Calculated properties

an NbOI2-type monolayer of NbOBr2, at -2% biaxial strain, relaxed from a polar start by DFT-PBEsol (remark: the same calculation in r2SCAN+rVV10 missed its lab check; it has no polar well) -> polar displacement of the metals along the metal-oxygen chain axis 0.000 Å
ML NbOCl2 (structure type: NbOI2), relaxed from an initially polar configuration at a biaxial strain of +4% by DFT-PBEsol (remark: the same calculation in r2SCAN+rVV10 missed its lab check) -> polar displacement of the metals along the metal-oxygen chain axis 0.233 Å